{"compound": "Ca1 Tl3", "space_group": "Pm-3m, No. 221", "system": "(111)-oriented surface, film 22.0 angstroms in thickness", "method": "rMS-RPBEl", "D(E) averaged from about 0.2 eV below to about 0.2 eV above E_F [states/eV per atom]": 0.553}
{"compound": "Nb1 Pd1 Ti2", "space_group": "P4/mmm, No. 123", "system": "(110)-oriented surface, film 6.7 angstroms in thickness", "method": "HSE06", "D(E) averaged from about 0.2 eV below to about 0.2 eV above E_F [states/eV per atom]": 1.040}
{"compound": "Ni1 Ru2 Sc3 Sn3", "system": "film with its surfaces parallel to the (10-10) planes, around 13 Å in thickness, indices relative to the ordered structure's axes, outermost Sc exchanged for Lu", "method": "PBEsol", "D(E) averaged from about 0.2 eV below to about 0.2 eV above E_F [states/eV per atom]": 0.808}
{"compound": "Nb1 S3 Te3 W2", "space_group": "Cm, No. 8", "system": "two-dimensional (2D) nanosheet, 1 monolayer", "method": "optB86b-vdW", "D(E) averaged from about 0.2 eV below to about 0.2 eV above E_F [states/eV per atom]": 0.454}
{"compound": "As2 Fe1 Rh1 Sr1", "space_group": "I-4m2, No. 119", "system": "(100)-oriented surface, film 7.9 angstroms in thickness", "method": "PBEsol", "remark": "doubtful", "D(E) averaged from about 0.2 eV below to about 0.2 eV above E_F [states/eV per atom]": 0.516, "spin polarization near E_F [%]": -0.32, "highest spin magnetic moment among all atomic sites [μB]": 2.001}
{"compound": "In1 Rh1 Ru1 Ti1", "space_group": "F-43m, No. 216", "system": "(110)-oriented surface, film 4.4 angstroms in thickness", "method": "N12", "D(E) averaged from about 0.2 eV below to about 0.2 eV above E_F [states/eV per atom]": 0.724}
{"compound": "Ba1 Ir1 O3", "space_group": "P6_3mc, No. 186", "system": "(11-20)-oriented surface, film 11.4 angstroms in thickness", "method": "HISS", "D(E) averaged from about 0.2 eV below to about 0.2 eV above E_F [states/eV per atom]": 0.163}
{"compound": "Hf2ZnC", "space_group": "R-3m", "method": "r2SCAN", "D(E) averaged from about 0.2 eV below to about 0.2 eV above E_F [states/eV per atom]": 0.423, "mean Fermi speed [10⁵ m/s]": 4.400}
{"compound": "La2 Mg1", "space_group": "Cmcm, No. 63", "system": "(001)-oriented surface, film 14.3 angstroms in thickness", "method": "PBEsol+D3(BJ)", "remark": "doubtful: the cells may differ in a second way, such as a distortion that only some of them made, so their differences needn't come from the stated change", "D(E) averaged from about 0.2 eV below to about 0.2 eV above E_F [states/eV per atom]": 1.316}
{"compound": "Ca3Ir2Zn3", "space_group": "Cmcm", "system": "(001) surface, 14.8 Å film", "method": "PBEsol", "D(E) averaged from about 0.2 eV below to about 0.2 eV above E_F [states/eV per atom]": 0.259}
{"compound": "As1 La2 Se1", "space_group": "I4_1/amd, No. 141", "system": "(001)-oriented surface, film 6.1 angstroms in thickness", "method": "HSE06", "D(E) averaged from about 0.2 eV below to about 0.2 eV above E_F [states/eV per atom]": 0.367}
{"compound": "Mg1 Ni1 Si1", "space_group": "P4/nmm, No. 129", "system": "(100)-oriented surface, film 7.7 angstroms in thickness", "method": "r2SCAN", "D(E) averaged from about 0.2 eV below to about 0.2 eV above E_F [states/eV per atom]": 0.432}